DFT results

| formula | space group | case | theory | remark | result |
|---|---|---|---|---|---|
| Co2SSe | P4mm | - | rev-vdW-DF2 | doubtful | magnetization M 0.11 μB per atom |
| ordered Mg0.375Zn0.625Te | Pmm2, no. 25 | Pmm2 ordering, 25% unlike pairs | DFT-r2SCAN | - | calculated lowest direct band-gap energy E_dir 2.042 eV |